At the r²SCAN+rVV10 level, a gain peak (mostly the O-H stretch of OH bonded to Si) in the infrared difference spectrum (after less before, reacting groups only, field normal to the surface, 20 cm-1 line width) of the step Al-O-H* + HfCl4 → Al-O-HfCl3* + HCl (earlier: AlMe3 monomer binds at O-H and loses Me as CH4, then H2O replaces the grafted group's Me with OH, releasing CH4 (twice)) on SiO2(101) (α-cristobalite, 4.9 single silanols/nm²) (1.6 nm² supercell) (remark: such values missed their lab check in r2SCAN+rVV10; the product may have lower forms) shows a harmonic wavenumber of 3818 cm-1.